DFT results

We ran LAK on r²SCAN geometries on an O atom (bonded to 1 Ga and 3 Zn; 2.81 Å from the defect) at interstitial H (charge -1; as a hydroxyl; nearest metals Ga at 2.4 Å, Zn at 2.5 Å, Zn at 2.6 Å, Zn at 2.7 Å and Ga at 2.9 Å) in amorphous mixed oxide of indium, gallium and zinc in the atomic proportions 1:3:6 (remark: such values missed their lab check; a learned potential made the glass; metals trap two of the electrons, and in HSE06 such forms are almost never as stable as charge +1; includes a lasting rearrangement of the glass) and found that its electric quadrupole coupling constant C_Q of the O-17 nucleus is 1.87 MHz.
When the etch step (*O)SiF3 + SF4(g) → *OSF3 + SiF4(g) (SF4 breaking the last Si-O back bond; once the site has reacted with 2 HF) on OH-functionalized amorphous SiO₂ at 4.1 OH/nm² (Si center with bond distances of 1.56, 1.57 and 1.57 Å to F and 1.60 Å to O before reaction, 1.60 Å bond cleaved, 1.45 nm² simulation cell) is calculated with HSE06-D3(BJ)//r²SCAN+rVV10 (remark: not checked against measurements; a better way to the gas may need less; one patch of a glass that a learned potential made; one site of one small amorphous model; the surface is metastable, as it has a lower form), the energy required to desorb the volatile reaction product is 0.38 eV.
When an In atom (neighbours O at 2.15, 2.16, 2.20, 2.21, 2.26 and 2.35 Å; nearest metal Zn at 3.16 Å; 5.27 Å from the defect) at an O vacancy (charge +1; the missing O was bonded to 2 In and 2 Zn; nearest metals Zn at 1.9 Å, In at 2.1 Å, In at 2.4 Å, Ga at 3.0 Å and Zn at 3.4 Å) in amorphous form of InGaZnO₄ is calculated with r2SCAN (remark: a learned potential made the glass; it may ionize in a larger cell; this form is never the stable one in HSE06), the atomic s spin population ρ_s in the PAW sphere is 0.003 electrons, the n_p↑ − n_p↓ within the atomic PAW sphere is 0.000 electrons and the d-orbital spin population in the atom's PAW sphere is 0.000 electrons.
We ran r²SCAN-D4//ωB97X-D3(BJ) on the gas-phase dissociative electron attachment e⁻ + WOF4(NHMe2) → WF4(NHMe2) + O⁻ (remark: not checked against measurements) and found that its thermodynamic energy threshold E_thr at 0 K is 6.18 eV.
When Si-O scission by HF with HCl (aqueous, SiO₂ modeled as the cluster Si(OH)₂F-OSi(OH)₃) (1 M pre-complexed etchant, +3 explicit H2O, associative route) is calculated with PBE0-D3(BJ)/SMD//B3LYP-D4 (remark: this method missed its lab check), the Gibbs free energy barrier at 25 °C (largest rise from the reactants or any preceding minimum) is 37.5 kJ mol⁻¹ and the log10 of the per-bond transition state theory rate in s⁻¹ at 25 °C with 1 M preformed etchant complex is 6.2.
We ran PBEsol + Landauer transport on the Σ13 (31-40)[0001] symmetric tilt grain boundary in hcp Os (remark: the same calculation in r2SCAN missed its lab check) and found that its AR is 1.09 fΩ m², its average electron reflection coefficient is 56.0 % and its G/A (Landauer) is 0.5118 ×10¹⁵ S/m².
We ran r²SCAN-D4//ωB97X-D3(BJ) on the gas-phase dissociative electron attachment e⁻ + Ta(NtBu)F3 → TaF3⁻ + NtBu (remark: not checked against measurements) and found that its thermodynamic energy threshold E_thr at 0 K is 5.16 eV.
When the reaction SiHBr3* → SiBr3* + H* on Si-terminated tetragonal WSi2(112) is calculated with rev-vdW-DF2 (remark: not checked against measurements), the reaction energy relative to isolated adsorbed species, without coadsorbate interactions is -1.38 eV.
When the reaction P-O + HF → P-F + H-O of one molecule with one P-O bond in BPSG (Si₂₈B₆P₄O₇₅ model, Si:B:P = 14:3:2) (at one 1.57 Å bond picked as typical, with the attacked P bonded to 4 O, and the leaving O to 1 P and 1 Si at an angle of 134° to the bond, before the molecule comes) is calculated with r²SCAN+rVV10 (remark: the glass is a bond-switching model), the QTAIM charge of the attacked P center is 3.76 e and the leaving O Bader charge is -1.59 e.
When the product complex of the vapor-phase ligand redistribution MoO₂F₂ + Al(C₂H₅)₃ → MoO₂(C₂H₅)F + Al(C₂H₅)₂F (multiplicity: singlet) is calculated with ωB97X-D3(BJ), the Mo–F distance (bond broken in the reaction) is 2.27 Å, the MBO of the Mo–F bond that breaks in the reaction is 0.28, the Al–C distance (bond broken in the reaction) is 3.88 Å, the MBO of the Al–C bond that breaks in the reaction is 0.00, the r(Mo–C) for the bond made in the reaction is 2.08 Å and the molybdenum-carbon bond order from Mayer analysis for the bond that the reaction forms is 1.10.
When the reaction Zn-O + H2O → Zn-OH + H-O of one molecule with one Zn-O bond in amorphous Zn₂SiO₄ network (at one 1.9 Å bond picked as typical, with the attacked Zn bonded to 4 O, and the leaving O to 1 Si and 2 Zn at angles of 113° and 119° to the bond, at the transition state) is calculated with r²SCAN+rVV10 (remark: a learned potential made the glass; other bonds change too; the attacked bond doesn't fully break; a higher saddle may lie on the way), the separation between the Zn under attack and the departing O is 2.05 Å, the Zn···O separation of the attacked centre and the guest molecule's O is 2.14 Å, the separation between the incoming molecule's O and the transferred H is 2.01 Å and the separation between the departing oxygen and the hydrogen being transferred is 0.97 Å.
We ran rev-vdW-DF2 on HBr adsorbed on bare Al(111) (coverage 0.91 per nm², intact) (remark: the same calculation in r2SCAN+rVV10 missed its lab check; at best metastable, as a reacted form is lower in r2SCAN+rVV10) and found that its electronic adsorption energy ΔE_ads, exothermic negative is -0.24 eV.
We ran CCSD(T)//ωB97X-D3(BJ) on the gas-phase dissociative ionization e⁻ + SiH(vinyl) → Si(vinyl)⁺ + H + 2 e⁻ (remark: not checked against measurements) and found that its thermodynamic energy threshold E_thr at 0 K is 10.04 eV.
We ran HSE06 on r²SCAN geometries on an In atom (bonded to 6 O; to 5 O without the defect; 3.74 Å from the defect) at interstitial H (charge -1; as H on metal; nearest metals Zn at 1.7 Å, In at 1.9 Å, In at 2.6 Å, Zn at 2.7 Å and In at 3.0 Å) in amorphous In-Ga-Zn oxide (In:Ga:Zn = 2:1:1) (remark: such values missed their lab check, which had only other elements; a learned potential made the glass; usually not the lowest form at this charge) and found that its ¹¹⁵In nuclear quadrupole coupling constant (C_Q) is -219 MHz.
We ran ωB97M-V//ωB97X-D3(BJ) on gaseous GeCl2(NEtMe) (name: dichloro(ethylmethylamido)germanium) (remark: spin-contaminated; the ion is at best metastable) and found that its cation relaxation energy (E_relaxed − E_neutral geometry) is -0.94 eV.
When the Hᵢ–Cᵢ pair in 4H-SiC (P6₃mc, No. 186) (4H polytype, charge -1, C1 symmetry, local vibrational mode: the highest of 7 found about its light atoms, mainly a stretch of C-H) is calculated with r2SCAN (remark: further local modes may be missing), the harmonic vibrational frequency is 2980 cm⁻¹, the wavenumber ν̃ in the harmonic approximation for ²H on the defect's H site is 2181 cm⁻¹ and the vibrational frequency in the harmonic approximation with the defect's C labelled as ¹³C rather than ¹²C is 2972 cm⁻¹.
When Ir(CH3C(O)CHC(CH2)O) adsorbed on Si-terminated IrSi(011) (axes b < a < c) is calculated with rev-vdW-DF2, the net Bader charge of the adsorbate is -1.46 e, the Δφ on adsorption at 1.57 nm² per adsorbate is -0.64 eV and the highest harmonic vibrational frequency of the adsorbate is 3062 cm⁻¹.
We ran RPBE on r²SCAN geometries on Ti migration by the vacancy mechanism in HfN (Fm-3m) (on Hf's site, paired with a vacancy of Hf) (remark: the same calculation in r2SCAN missed its lab check) and found that its activation energy for diffusion with a frozen-in vacancy concentration is 3.82 eV.
We ran r2SCAN on an O atom (bonded to 4 In; 2.72 Å from the defect) at an O vacancy holding two H (charge +2; as one H on metal and a hydroxyl; the missing O was bonded to 4 In; nearest metals In at 2.1 Å, In at 2.2 Å, In at 2.3 Å, In at 2.6 Å and In at 3.6 Å) in amorphous In-Ga oxide (In:Ga = 2:1) (remark: not checked against measurements; a learned potential made the glass; without the cell's charged background, about 0.2 eV higher per unit of positive charge; with the core hole its sign may differ) and found that its initial-state O 1s binding energy relative to the average for oxygen in the defect-free film is 0.16 eV and its ΔE_B(O 1s, initial state) with respect to the same site in the defect-free cell is 0.21 eV.
When a surface Al atom (bonded to 5 O, and to Cl of the adsorbate; 1.9 Å below the adsorbate-free surface's top heavy atom) beside intact adsorbed InCl3 on Al₂O₃ (amorphous, 7.2 surface OH per nm²) (surface coverage 0.90 nm⁻²) is calculated with r²SCAN on r²SCAN+rVV10 geometries (remark: one small patch, and a learned potential made the glass; the surface is metastable, as it has a lower form; a bond of the surface opens), the Bader atomic charge q(Al) in the electronic ground state is 2.51 e and the net Bader charge of the core-ionized aluminum atom, core-hole charge included is 2.89 e.
We ran r²SCAN+rVV10 on a surface N atom (bonded to 5 Ti, and to Hf of the adsorbate; level with the adsorbate-free surface's top heavy atom) beside intact adsorbed Hf(OMe)4 on bare (100) face of TiN (surface coverage 0.86 nm⁻²) and found that its smallest bonded N–Ti distance is 2.09 Å, its d_max(N–Ti) is 2.24 Å and its surface–adsorbate N–Hf bond length is 1.98 Å.
We ran ωB97M-V//ωB97X-D3(BJ) on the gas-phase dissociation ZrMe2⁻ → ZrMe + CH3⁻ (remark: not checked against measurements; a ground state's spin is unsure) and found that its E_diss at 0 K is 3.59 eV.
We ran r²SCAN+rVV10 on a single copper adatom on a pseudomorphic palladium monolayer on copper (111) (remark: this method missed its lab check on metal adatoms; the adatom is metastable, as it's lower once it enters or rearranges the surface; the adatom is partly embedded, or the surface buckles under it; the added element's arrangement is assumed) and found that its E_ads (vs. isolated atom, negative = bound) is -3.236 eV.
When the Oᵢ–Au_Si pair in Si-I (charge +1, atom: Si with 1 O at 1.63 Å, 2 Si at 2.33 Å and 1 Au at 2.42 Å, 1.6 Å from the defect) is calculated with HSE06 ΔSCF on r²SCAN geometries (remark: such values missed their lab check; one k-point can split like atoms by about 0.3 eV; the frozen core may make Si's shifts 10 to 20% too large), the Si 2p XPS chemical shift relative to the defect-free host is 1.07 eV.